Computed values

r²SCAN gives trigonal In₄Ag₃Ni₅ (space group P3m1) (+4.5% uniaxial strain parallel to [112̄0]) (remark: doubtful) an energy relative to the unstrained structure of 3.629 meV per atom. r2SCAN-L predicts that monoclinic P₂SeS₂O₂ (space group C2/c) has an electronic DOS in a window of about ±0.4 eV centered on the Fermi energy of 0.230 states/eV per atom. PBEsol gives PdPt3In4 (space group Im-3m) (+1.5% uniaxial strain along [110], other dimensions held) an electronic DOS in a window of about ±0.2 eV centered on the Fermi energy of 0.359 states/eV per atom, an energy relative to the unstrained structure of 2.587 meV per atom and an applied uniaxial stress (σ > 0 for tension) of 3.022 GPa. In the lab, unstrained SeO2 (P42/mbc) shows a refractive index of 1.76 (at 589 nm). HSE06+BSE gives orthorhombic SeO₂ (space group Pmc2₁) (under biaxial strain of -2% in the (010) plane) an exciton binding energy (lowest direct state) of 1.239 eV, a first bright exciton energy EX of 4.287 eV, a lowest photon energy hν with α ≥ 10 μm⁻¹ of 4.114 eV, a reflectance R at λ = 589 nm of 13.39 % and a refractive index n (λ = 589 nm) of 2.154.